α-cristobalite SiO2(101) with 4.9 × 10¹⁴ OCH3 cm⁻², etch step (*O)3Si(OCH3) + HF(g) + HF(g) → (*O)2SiF(OCH3) + *OH + HF(g) (HF breaking the Si-O back bond, with a second HF as the proton's relay), 1.63 nm² surface cell / HSE06-D3(BJ)//r²SCAN+rVV10 with a ωB97M-V cluster correction (remark: not checked against measurements; a better way to the gas may need less) / desorption energy of the gas-phase product: 0.36 eV